Simulation summary

Crystal	Symmetry	System	Method	Substitution energy [eV]
GeKLaSe4	P21, no. 4	Cl-on-Se substitution (site 4 of 4), site fraction 1/16	PBEsol	-0.14